DFT results

Task: estimate the r²SCAN result for La2FeMoO6 [P21/c].
Answer: density 6.87 g/cm³, energy above competing phases 50 meV/atom and cohesive energy 6.33 eV/atom

Task: estimate the r2SCAN+U result for Mn2Nb2O9 [C2/m, #12].
Answer: density 5.22 g/cm³ and energy above competing phases 51 meV/atom

Task: estimate the r2SCAN+U result for LiCo2O4 [Imma, #74].
Answer: density 4.95 g/cm³

Task: estimate the r²SCAN result for Zr3Ta5V16 [P3m1, #156].
Answer: density 8.92 g/cm³, energy above competing phases 33 meV/atom, cohesive energy 5.54 eV/atom and states at Fermi level 1.08 per eV per atom

Task: estimate the r²SCAN result for Sr2CdGe [Fm-3m, #225].
Answer: density 4.98 g/cm³, energy above competing phases 64 meV/atom, cohesive energy 2.64 eV/atom and states at Fermi level 0.09 per eV per atom

Q: What does r2SCAN+rVV10 give for Cu2MgO4 [C2/m, #12]?
A: The density is 5.13 g/cm³ and the cohesive energy is 4.35 eV/atom.

Task: estimate the r²SCAN result for CsInBr2 [Cmcm].
Answer: density 4.40 g/cm³, energy above competing phases 41 meV/atom and cohesive energy 2.81 eV/atom

Q: What does r²SCAN give for LuCoPb [P-62m, #189]?
A: The density is 12.17 g/cm³, the energy above competing phases is 149 meV/atom, the cohesive energy is 4.15 eV/atom and the states at Fermi level is 0.49 per eV per atom.

Task: estimate the r2SCAN+rVV10 result for BiSnBr2 [P-3m1, #164].
Answer: density 5.79 g/cm³, energy above competing phases 63 meV/atom and cohesive energy 2.80 eV/atom

Task: estimate the r²SCAN result for PtRhO4 [P21/c, #14].
Answer: density 9.50 g/cm³, cohesive energy 4.53 eV/atom and states at Fermi level 0.297 per eV per atom

Q: What does GGA-PBEsol give for RbLuF4 [P21/m, #11]?
A: The density is 6.53 g/cm³.

Task: estimate the r2SCAN+rVV10 result for ThNI [P-3m1, #164].
Answer: density 7.44 g/cm³, energy above competing phases 112 meV/atom and cohesive energy 6.15 eV/atom

Q: What does r2SCAN+U give for MnO [Iba2]?
A: The density is 4.23 g/cm³ and the energy above competing phases is 61 meV/atom.
Experiment gives MnO (Fm-3m) a density of 5.4 g/cm³ (298 K).

Q: What does r²SCAN give for marinite Li2Fe(SO4)2?
A: The density is 2.86 g/cm³, the energy above competing phases is 13 meV/atom and the cohesive energy is 4.58 eV/atom.

Q: What does r2SCAN+rVV10 give for Ba3SiO [Pm-3m, #221]?
A: The density is 4.98 g/cm³, the energy above competing phases is 35 meV/atom, the cohesive energy is 4.28 eV/atom and the states at Fermi level is 0.02 per eV per atom.

Task: estimate the r2SCAN+rVV10 result for VI3 [P63/mcm, #193].
Answer: density 5.08 g/cm³, energy above competing phases 20 meV/atom and cohesive energy 3.01 eV/atom
Experiment gives VI3 (hexagonal, R-3) a density of 5140 kg/m³.

Q: What does r2SCAN+U give for MnBO3 [C2/c, #15]?
A: The density is 4.14 g/cm³ and the energy above competing phases is 0 meV/atom.

Task: estimate the r2SCAN+U result for BaFeAlO4 [Pm, #6].
Answer: density 4.33 g/cm³ and energy above competing phases 17 meV/atom

Task: estimate the r²SCAN result for TaOCl2 [P6/mmm].
Answer: density 3.69 g/cm³, energy above competing phases 66 meV/atom and cohesive energy 5.40 eV/atom

Task: estimate the r2SCAN+rVV10 result for RbAuI2Br [C2/m, #12].
Answer: density 5.54 g/cm³, energy above competing phases -1 meV/atom and cohesive energy 2.63 eV/atom

Q: What does r²SCAN give for Li2BaGe2 [I4/mmm, #139]?
A: The density is 4.24 g/cm³, the energy above competing phases is 49 meV/atom, the cohesive energy is 3.09 eV/atom and the states at Fermi level is 0.51 per eV per atom.

Q: What does r²SCAN give for BaCaMn2O6 [P31c, #159]?
A: The density is 5.31 g/cm³ and the cohesive energy is 5.32 eV/atom.

Q: What does r²SCAN give for Na2MgIn2S5 [R3m]?
A: The density is 3.71 g/cm³, the energy above competing phases is 30 meV/atom and the cohesive energy is 3.53 eV/atom.

Task: estimate the LDA result for NiSnTe2 [R-3m].
Answer: density 7.95 g/cm³ and states at Fermi level 0.65 per eV per atom